Compound & System & Theory & Remark & lg(k_rev/s⁻¹) at 300 °C, site-normalised, unit coverages \\
\hline
reaction of adsorbed NH₃ with adsorbed Cl to give adsorbed NH₂ and adsorbed HCl on Mo(110) pre-covered with 5.3 Cl atoms per nm² & supercell area of 1.12 nm² & harmonic transition-state theory on optB88-vdW//rev-vdW-DF2 & the same calculation in rev-vdW-DF2 missed its lab check on clean surfaces' barriers; an adsorbed state may be short-lived & 11.0 \\